DFT (r2SCAN) run on HgZn4STe4 (space group R3m, No. 160), [1-100] axis strained uniaxially by +1% finished: strain energy = 0.489 meV per atom, uniaxial stress (tension positive) = 0.557 GPa
PET-OMat-S (machine-learned potential) run on B1 magnesium oxide, under uniaxial strain of +2.25% in the [111] direction, other dimensions fixed finished: strain energy = 5.116 meV per atom, uniaxial stress (tension positive) = 7.448 GPa
DFT (PBEsol) run on SnS2 (space group Fd-3m), -1.2% uniaxial strain along [001] finished: strain energy = 0.510 meV per atom, uniaxial stress (tension positive) = -0.582 GPa
rVV10 run on Ga2AlN3 (space group P3m1, No. 156), under uniaxial strain of +3% in the [0001] direction, other dimensions fixed finished: strain energy = 11.54 meV per atom, uniaxial stress (tension positive) = 10.59 GPa
DFT (r2SCAN) run on LiMgH3 (space group R3c, No. 161), [11-20]–[1-100] shear strain: +0.75% finished: strain energy = 0.058 meV per atom, shear stress σs = 0.263 GPa
DFT (r2SCAN) run on CuHg2GaTe3S (space group Cm, No. 8), +1.2% biaxial strain parallel to (001) finished: strain energy = 1.322 meV per atom, average in-plane stress (tensile positive) = 0.606 GPa
r2SCAN+SOC run on B19 MoIr, [001] axis strained uniaxially by -2% (remark: doubtful) finished: strain energy = 9.549 meV per atom
DFT-LDA run on AlBN2 (space group Cm, No. 8), +1% biaxial strain in (010), no Poisson relaxation finished: strain energy = 2.612 meV per atom, average in-plane stress (tensile positive) = 4.880 GPa
MACE-MPA-0 (machine-learned potential) run on HfGe2 (hafnium digermanide) (space group Cmcm, No. 63), under uniaxial strain of +2% in the [001] direction, other dimensions fixed finished: strain energy = 4.821 meV per atom, uniaxial stress (tension positive) = 4.242 GPa
SevenNet-l3i5 (machine-learned potential) run on Al2BP3 (space group P3m1, No. 156), -0.5% biaxial strain parallel to (0001) finished: strain energy = 0.397 meV per atom, average in-plane stress (tensile positive) = -0.739 GPa
SevenNet-l3i5 (machine-learned potential) run on InAlP2 (space group P-4m2, No. 115), +1% biaxial strain parallel to (110) finished: strain energy = 1.504 meV per atom, average in-plane stress (tensile positive) = 1.022 GPa
DFT (r2SCAN) run on Ca3Al2Te6 (space group R3), -2% biaxial strain in the (0001) plane (remark: doubtful: it relaxed to a cell whose proportions differ from the given one's by over 8%) finished: strain energy = -2.334 meV per atom, average in-plane stress (tensile positive) = 0.418 GPa
SCAN+rVV10 run on Sn2SeS3 (space group R-3m), -2.4% biaxial strain in the (0001) plane finished: strain energy = 9.057 meV per atom, average in-plane stress (tensile positive) = -2.477 GPa
DFT (r2SCAN) run on KNaBa2Br6 (space group R3, No. 146), +1.5% biaxial strain parallel to (0001) finished: strain energy = 1.191 meV per atom, average in-plane stress (tensile positive) = 0.326 GPa
SG4 run on zinc-blende aluminum arsenide (space group F-43m, No. 216), +1.5% biaxial strain parallel to (001) finished: strain energy = 3.196 meV per atom, average in-plane stress (tensile positive) = 1.501 GPa
SevenNet-0 (machine-learned potential) run on monoclinic CaGe2O5, +2% biaxial strain parallel to (001) finished: strain energy = 6.472 meV per atom, average in-plane stress (tensile positive) = 4.255 GPa
EAM (force field) run on CoNiCuAl3 (space group P3m1, No. 156), +1.6% biaxial strain in (11-20), no Poisson relaxation finished: strain energy = 3.191 meV per atom, average in-plane stress (tensile positive) = 2.207 GPa
rigid-ion Morse (force field) run on MgZnO2 (space group P4/nmm, No. 129), -2% biaxial strain parallel to (001) finished: strain energy = 8.584 meV per atom, average in-plane stress (tensile positive) = -7.809 GPa
r2SCAN+D3(BJ)-ATM run on B2AsN (space group P-4m2, No. 115), +1.5% biaxial strain parallel to (001) finished: strain energy = 5.889 meV per atom, average in-plane stress (tensile positive) = 6.459 GPa
GFN1-xTB (tight binding) run on W3MoS2Se6 (space group P3m1), +1.5% biaxial strain in the (0001) plane (remark: doubtful: it relaxed to a cell whose proportions differ from the given one's by over 8%) finished: strain energy = 5.021 meV per atom, average in-plane stress (tensile positive) = 2.829 GPa
DFT (r2SCAN) run on HP3-silicon disulfide, [001] axis strained uniaxially by -1.5% finished: strain energy = 0.403 meV per atom, uniaxial stress (tension positive) = -0.387 GPa
AM05 run on rock-salt zinc oxide (space group Fm-3m, No. 225), under uniaxial strain of +1% in the [001] direction, other dimensions fixed finished: strain energy = 0.596 meV per atom, uniaxial stress (tension positive) = 2.041 GPa
r2SCAN+D3(BJ) run on Ba2LaNbO6 (space group C2/m, No. 12), [010] axis strained uniaxially by +2% finished: strain energy = 2.819 meV per atom, uniaxial stress (tension positive) = 2.806 GPa
MACE-MPA-0 (machine-learned potential) run on YRuO3 (space group Pnma), +2.4% biaxial strain in the (010) plane finished: strain energy = 12.32 meV per atom, average in-plane stress (tensile positive) = 6.906 GPa